First-principles data

With PBEsol on HSE06 geometries, we obtain for a substitutional arsenic impurity at the aluminum site (As_{Al}) in alpha-Al2O3 (R-3c) (charge -1, spin 1/2, about C3 symmetry, nucleus: Al with 6 O at 1.79 to 1.99 Å, 3.94 Å from the atom with the most spin, mean of 3 alike) a quadrupole coupling eQVzz/h of ²⁷Al of -5.33 MHz and a net spin on the atom (in its Voronoi cell) of 0.001 electrons.